Computed values

Within PBEsol, HfV3O8 (space group #47) (+3% (001) biaxial strain) is found to have a maximum site-projected spin moment of 1.091 μB and an average in-plane stress (σxx + σyy)/2 (tensile > 0) of 14.81 GPa.
Within MACE-MPA-0 (machine-learned potential), PdCuIn4 (space group #97) is found to have a B0 of 67 GPa.